DFT results

formula; space group; system; method; remark; result
Ti2ZnSb3; P-4m2; neutral point defect Zn_Sb (5-fold site), 24-atom cell, μ_i = μ_i(pure element); r2SCAN+SOC; doubtful: it includes the strain energy of another functional's geometry; defect formation energy 1.60 eV
La3PSe2; P-3m1; neutral point defect N_i, supercell size: 24 atoms; vdW-DF2; -; DOS near E_F (about ±0.4 eV) 0.447 states/eV per atom
BaNiCu2; R-3m; (11-20) facet, 4.2 Å thick film; PBEsol; -; surface formation energy 1.07 J/m^2
CuB2SnO6; No. 2; neutral Cu-on-B antisite, 30-atom cell; HSE06; doubtful; calculated widest gap in the density of states around E_F 2.089 eV
CsK3Au2Sb2; Pm; neutral Au-on-K antisite (site 3 of 3), 32-atom cell; r2SCAN; -; "calculated widest gap in the density of states around E_F 1.141 eV; calculated occupied-unoccupied gap 1.141 eV"
SrPd6In6; C2/m; neutral point defect Pd_i, 26-atom cell, μ_i = μ_i(pure element); HSE06; doubtful: it includes the strain energy of another functional's geometry; defect formation energy 0.34 eV
niobium disilicide; P3112; point defect Zr_Nb, 1 of 9 replaced; PBEsol; -; substitution energy E_sub 0.06 eV
paratellurite (tellurium dioxide); -; point defect Br_O, 1 of 16 replaced; optPBE-vdW; doubtful: it includes the strain energy of another functional's geometry; substitution energy E_sub 3.02 eV